the product complex of the gas-phase protolysis Ir(CH2CHCHCH2)Cp + HI → Ir(CH2CHCHCH2)I + CpH (singlet) was studied in ωB97X-D3(BJ), where its hydrogen–carbon distance for the bond that the reaction forms equals 1.10 angstrom and its Mayer bond order of the H–C bond formed in the reaction equals 0.95. the gas-phase reaction Hf(CH3O)(MeCp)2(CH3) + B(OH)(OSiH3)2 → Hf(OB(OSiH3)2)(CH3O)(MeCp)2 + CH4 (second reactant: a molecular model of boron's hydroxyl; surface modeled: silica) was studied in ωB97X-D3(BJ), where its length of the newly formed H–C bond in the second product equals 1.10 angstrom and its MBO of the newly formed H–C bond in product 2 equals 1.00. the reactant complex of the gas-phase protolysis WH2Cp2 + CH3CH2OH → WH2(CH3CH2O)Cp + CpH (singlet) was studied in ωB97X-D3(BJ), where its hydrogen–carbon distance for the bond that the reaction forms equals 2.65 angstrom and its Mayer bond order of the H–C bond formed in the reaction equals 0.00. Within ωB97X-D3(BJ), the product complex of the gas-phase protolysis InCp + HCl → InCl + CpH (singlet) is found to have a hydrogen–carbon distance for the bond that the reaction forms of 1.11 angstrom and a Mayer bond order of the H–C bond formed in the reaction of 0.92. the reactant complex of the gas-phase protolysis NbH3Cp2 + HCl → NbH3CpCl + CpH (singlet) was studied in ωB97X-D3(BJ), where its hydrogen–carbon distance for the bond that the reaction forms equals 2.75 angstrom and its Mayer bond order of the H–C bond formed in the reaction equals 0.00.